[DFT (PBEsol)] trigonal Ti5NbC3 [P31m]: lowest zone-center optical phonon frequency (negative if imaginary) = 206.7 cm-1
[BEEF-vdW] tetragonal CaCu2SiSe4 [I-42m]: average volume per atom = 24.3 Å³/atom
[DFT (PBEsol)] trigonal ordered Cd0.5Hg0.25Zn0.25S [P3m1]: C13 = 46.67 GPa, C33 = 110.7 GPa, C44 = 16.76 GPa, polycrystalline Poisson's ratio ν (Hill average) = 0.362, polycrystalline longitudinal sound velocity = 4.032 km/s, polycrystalline transverse sound velocity = 1.874 km/s
[DFT (PBEsol)] hexagonal HfNiP [P-6m2]: average volume per atom = 14.1 Å³/atom
[DFT (PBEsol)] NiAs-type IrSn, biaxially strained by +1% in the (11-20) plane: lowest zone-center optical phonon frequency (negative if imaginary) = 102.3 cm-1
[r2SCAN+D3(BJ)] trigonal ordered In0.375Ga0.625Se0.625S0.375 [P3m1], biaxially strained by +1.5% in the (0001) plane: average volume per atom = 25.7 Å³/atom
[AM05] orthorhombic TiNi3 [Fmmm]: average DOS within approximately ±0.4 eV of the Fermi level = 0.990 states/eV per atom
[PBEsol+DMFT] orthorhombic Zr3VN2 [Amm2]: maximum long-time d-shell magnetic moment in the paramagnetic phase = 0.378 Bohr magnetons, largest instantaneous d-shell moment m_inst = 1.879 Bohr magnetons, quasiparticle mass enhancement = 1.249